Calculated properties

DD-PBE0 on HSE06 geometries gives the Ca–Ta complex (CaZr–TaZr) in baddeleyite (ZrO2) (charge 0, spin 1/2, about C1 symmetry, nucleus: Zr with 7 O at 2.04 to 2.27 Å, 2.13 Å from the atom with the most spin) (remark: this charge is never the stable one; the isotropic part is numerically unsure by about 3 MHz; the isotropic part lacks core polarization) an a_iso(⁹¹Zr) of 11.3 MHz.